ωB97M-V//ωB97X-D3(BJ) gives the gas-phase oxidative addition Cu(hfac) + H2O → CuH(hfac)(OH) (hfac: hexafluoroacetylacetonate) (remark: this method missed its lab check on transition metals' reaction enthalpies; a species has a lower, rearranged form) a heat of reaction ΔH at 298 K of 122.9 kJ mol⁻¹, a Gibbs free energy of the products relative to the reactants at 100 °C and 1 bar of 177.7 kJ mol⁻¹, a Gibbs free energy of the products relative to the reactants at 200 °C and 1 bar of 192.5 kJ mol⁻¹, a Gibbs free energy of the products relative to the reactants at 300 °C and 1 bar of 207.0 kJ mol⁻¹ and a Gibbs free energy of the products relative to the reactants at 400 °C and 1 bar of 221.3 kJ mol⁻¹.

ωB97M-V//ωB97X-D3(BJ) predicts that the gas-phase reaction Ir(C<sub>2</sub>H<sub>4</sub>)(acac) + SiH<sub>2</sub>Cl<sub>2</sub> → Ir(SiH<sub>2</sub>Cl)(C<sub>2</sub>H<sub>4</sub>)(acac)Cl (acac: acetylacetonate) (remark: this method missed its lab check on transition metals' reaction enthalpies) has a heat of reaction ΔH at 298 K of -189.8 kJ mol⁻¹, a Gibbs free energy of the products relative to the reactants at 100 °C and 1 bar of -121.0 kJ mol⁻¹, a Gibbs free energy of the products relative to the reactants at 200 °C and 1 bar of -102.0 kJ mol⁻¹, a Gibbs free energy of the products relative to the reactants at 300 °C and 1 bar of -83.1 kJ mol⁻¹ and a Gibbs free energy of the products relative to the reactants at 400 °C and 1 bar of -64.3 kJ mol⁻¹.

ωB97M-V//ωB97X-D3(BJ) gives the gas-phase protolysis Pt(CH3)3Cp + HBr → Pt(CH3)3Br + CpH (remark: this method missed its lab check on transition metals' reaction enthalpies) a heat of reaction ΔH at 298 K of 27.6 kJ mol⁻¹, a Gibbs free energy of the products relative to the reactants at 100 °C and 1 bar of 13.9 kJ mol⁻¹, a Gibbs free energy of the products relative to the reactants at 200 °C and 1 bar of 10.5 kJ mol⁻¹, a Gibbs free energy of the products relative to the reactants at 300 °C and 1 bar of 7.4 kJ mol⁻¹ and a Gibbs free energy of the products relative to the reactants at 400 °C and 1 bar of 4.5 kJ mol⁻¹.

ωB97M-V//ωB97X-D3(BJ) predicts that the gas-phase abstraction Ni(tmeda)Cl2 + O → Ni(CH3N(CH3)CH2CHN(CH3)CH3)Cl2 + OH (tmeda: tetramethylethylenediamine) (remark: this method missed its lab check on transition metals' reaction enthalpies; spin-contaminated) has a heat of reaction ΔH at 298 K of -54.6 kJ mol⁻¹, a Gibbs free energy of the products relative to the reactants at 100 °C and 1 bar of -69.5 kJ mol⁻¹, a Gibbs free energy of the products relative to the reactants at 200 °C and 1 bar of -73.3 kJ mol⁻¹, a Gibbs free energy of the products relative to the reactants at 300 °C and 1 bar of -77.1 kJ mol⁻¹ and a Gibbs free energy of the products relative to the reactants at 400 °C and 1 bar of -80.8 kJ mol⁻¹.

CCSD(T)//ωB97X-D3(BJ) gives the protolysis SiF<sub>2</sub>(CH<sub>3</sub>)(N(CH<sub>3</sub>)<sub>2</sub>) + HF → SiF<sub>3</sub>N(CH<sub>3</sub>)<sub>2</sub> + CH<sub>4</sub> (gas phase) a heat of reaction ΔH at 298 K of -146.6 kJ mol⁻¹.

PBE0-D3(BJ)//ωB97X-D3(BJ) predicts that the gas-phase ligand-exchange reaction WHBr<sub>4</sub> + BH<sub>3</sub> → WH<sub>2</sub>Br<sub>3</sub> + BH<sub>2</sub>Br (remark: not checked against measurements; strong spin-orbit coupling is left out) has a heat of reaction ΔH at 298 K of -7.2 kJ mol⁻¹.

r²SCAN-D4//ωB97X-D3(BJ) gives the gas-phase conversion of Al(CH<sub>3</sub>O)<sub>2</sub>F to Al(CH<sub>3</sub>O)<sub>3</sub> via protonolysis by CH<sub>3</sub>OH with release of HF a heat of reaction ΔH at 298 K of 49.2 kJ mol⁻¹.

PBE0-D3(BJ)//ωB97X-D3(BJ) gives the gas-phase abstraction Ni(EtCp)2 + CH3 → Ni(cyclo[C(CH2CH2)CHCHCHCH])(EtCp) + CH4 (remark: the same calculation in ωB97M-V missed its lab check on transition metals' reaction enthalpies) a heat of reaction ΔH at 298 K of -20.2 kJ mol⁻¹.

PW6B95-D3(BJ)//ωB97X-D3(BJ) predicts that the gas-phase conversion of MoCl<sub>4</sub> to Mo(CH<sub>3</sub>CH<sub>2</sub>O)Cl<sub>3</sub> via protonolysis by CH<sub>3</sub>CH<sub>2</sub>OH with release of HCl (remark: the same calculation in ωB97M-V missed its lab check on transition metals' reaction enthalpies) has a heat of reaction ΔH at 298 K of 10.5 kJ mol⁻¹.

CCSD(T)//ωB97X-D3(BJ) gives the gas-phase ligand-exchange reaction MoBr<sub>4</sub> + Al(CH<sub>3</sub>)<sub>3</sub> → Mo(CH<sub>3</sub>)Br<sub>3</sub> + Al(CH<sub>3</sub>)<sub>2</sub>Br (remark: not checked against measurements) a heat of reaction ΔH at 298 K of -50.3 kJ mol⁻¹.

PBE0-D3(BJ)//ωB97X-D3(BJ) predicts that the gas-phase ligand-exchange reaction AlH<sub>2</sub>Cl + BH<sub>3</sub> → AlH<sub>3</sub> + BH<sub>2</sub>Cl (remark: not checked against measurements) has a heat of reaction ΔH at 298 K of 60.2 kJ mol⁻¹.

r²SCAN-D4//ωB97X-D3(BJ) predicts that the gas-phase conversion of HfI<sub>4</sub> to Hf(PH<sub>2</sub>)I<sub>3</sub> via protonolysis by PH<sub>3</sub> with release of HI (remark: the same calculation in ωB97M-V missed its lab check on transition metals' reaction enthalpies) has a heat of reaction ΔH at 298 K of 127.5 kJ mol⁻¹.